Calculated properties

compound	space group	functional	result	measured
VAlMgS4	No. 74	r2SCAN meta-GGA	mean atomic volume 19.1 Å^3/atom	-
Cu10LaBa	No. 47	r2SCAN meta-GGA	mean Ba Bader volume 23.6 Å3; mean La Bader volume 20.9 Å3; mean Cu Bader volume 14.9 Å3	-
Sc4Pd2Ga5	P2/m	r2SCAN meta-GGA	n(Sc 3d) per atom summed over filled states 1.8; occupied Sc 3d band center relative to the Fermi level -2.07 eV; n(Pd 4d) per atom summed over filled states 9.2; occupied Pd 4d band center relative to the Fermi level -3.79 eV; n(Ga 4s) per atom summed over filled states 1.2; occupied Ga 4s band center relative to the Fermi level -6.35 eV	-
NiCu4Ge2S7	No. 5	r2SCAN meta-GGA	ρ 4.49 g/cm^3	density = 4.44 g/cm³ (monoclinic, calculated from X-ray cell)
La3Mg3Pt2Au	P-62m	r2SCAN meta-GGA	worst-axis resistivity scaling figure of merit ρ0 × λ 23.7 ×10⁻¹⁶ Ω m²	-
Li3Fe3CrO8	C2/m	r2SCAN+U	valence-band effective DOS at 300 K 9e+19 per cm³; E(VB) − E(VB−1) in the spin channel of the valence-band maximum 0.02 eV; energy distance to the opposite-spin VBM 0.06 eV	-
Au6RhHf2	No. 12	r2SCAN meta-GGA	plasma frequency ωp 3.82 eV; √⟨v_F²⟩ 5.37 ×10⁵ m/s; ρ0 × λ 19.6 ×10⁻¹⁶ Ω m²; lowest plasma frequency ωp 3.06 eV; plasma frequency along the direction where it is highest 4.32 eV; ρ × λ (best axis) 16.7 ×10⁻¹⁶ Ω m²	-
Ni3CuO6	No. 65	r2SCAN+U	mean atomic volume 9.5 Å^3/atom	-